Simulation summary

| compound | symmetry | method | remark | formation energy [eV per atom] |
|---|---|---|---|---|
| triclinic PbSnBeMgAs4 | P1, No. 1 | PBEsol+D3(BJ) | doubtful: it includes the strain energy of another functional's geometry | -0.06 |